DFT results

Formula, Space group, Case, Theory, E_vac − EF [eV]
YAsTe, Pnma, "(001) surface, 4.0 Å film", r2SCAN, 5.21
Hf3 Se6 Te2 V1, Pm, "sheet, 1 layer thick", HSE06+D3(BJ), 5.97
Ag1 Sc1 Zn2, Fm3̄m, "(110) slab, slab thickness = 18.0 Å", HSE12s, 3.90
Ga1 Mg1 Ru1, I4mm, "(110) slab, slab thickness = 6.7 Å", LDA, 4.42